Computed values

Sr$_{2}$Ag$_{2}$Ge (space group C2/c), (010) surface, slab thickness = 6.0 Å by PET-OMAD-S (machine-learned potential) -> surface formation energy 0.64 J/m²
TiSi2-type RuAl$_{2}$, aluminum-site indium (In$_{\mathrm{Al}}$), substitution level 1/32 by r²SCAN -> lattice constant a 4.724 Å, unit cell dimension b 8.010 Å, unit cell dimension c 8.809 Å, mean distance between the dopant and its 10 nearest neighbours 2.719 Å, lattice volume change on a per-atom basis 1.066 %
TaPd (space group P4/nmm), tantalum-site aluminum (Al$_{\mathrm{Ta}}$), substitution level 1/16 by PBEsol -> DOS near E$_{F}$ (about ±0.4 eV) 0.503 states/eV per atom
RbNa$_{2}$AcI$_{6}$ (space group R3), neutral iodine vacancy (V$_{\mathrm{I}}$) (3-fold site), 30-atom supercell, referenced to the pure elements by r²SCAN -> E$_{form}$ 4.02 eV
Hf$_{2}$CrN$_{3}$ (space group Immm), (010) surface, slab thickness = 8.9 Å by HSE12s -> E$_{vac}$ − E$_{F}$ 2.08 eV
ZrIr2In (space group I4/mmm) by PET-MAD-S 1.6 (machine-learned potential) -> arithmetic mean of the Voigt and Reuss shear moduli 90.63 GPa, E$_{Hill}$ 235.7 GPa, elastic tensor component C$_{11}$ 278.3 GPa, elastic tensor component C$_{12}$ 133.8 GPa, elastic tensor component C$_{13}$ 157.5 GPa, elastic tensor component C$_{33}$ 330.5 GPa
Ba$_{4}$Sr$_{3}$MgSi$_{4}$ (space group Pm) by PBEsol -> average volume per atom 32.6 Å³/atom
Ca$_{4}$PBr$_{5}$ (space group C2/m) by HSE06 -> average volume per atom 31.3 Å³/atom
LiZr$_{3}$ (space group I4/mmm), lithium-site hafnium (Hf$_{\mathrm{Li}}$), substitution level 1/8 by PBEsol -> substitutional energy -0.61 eV
full-Heusler TiFe$_{2}$Si by rev-vdW-DF2 -> average volume per atom 11.3 Å³/atom
NaCeSe$_{2}$ (space group R$\bar{3}$m), (11$\bar{2}$0) surface, slab thickness = 12.7 Å by LDA+U -> magnetic moment per atom 0.25 μB/atom
LaNi2In (space group Pmma), Ag substituting for In, 1 in 8 by HSE06 -> DOS near E$_{F}$ (about ±0.4 eV) 0.424 states/eV per atom
Hf2ZrSeTe5 (space group P3m1) by HISS -> DOS near E$_{F}$ (about ±0.4 eV) 0.093 states/eV per atom
YScAsTe (space group R3m), (11$\bar{2}$0) surface, slab thickness = 10.0 Å by r2SCAN+D3(BJ)-ATM -> E$_{vac}$ − E$_{F}$ 3.41 eV
La$_{3}$PSe$_{2}$ (space group Immm), (001) surface, slab thickness = 6.4 Å by HSE06 -> calculated band-gap energy 0.00 eV
Zn$_{6}$S$_{2}$Te$_{3}$Se (space group P1) by r²SCAN -> calculated band-gap energy 1.73 eV